First-principles data

rev-vdW-DF2 gives MoF5 adsorbed on Mo(110) precovered with 14.3 Al per nm² (1.12 nm² cell) (remark: an adsorbed state may be short-lived; it may split as it lands) a shortest bond from adsorbate Mo to surface Al of 2.33 Å, a shortest bond from adsorbate F to surface Al of 1.82 Å and a longest Mo-F bond length within the adsorbate of 2.30 Å.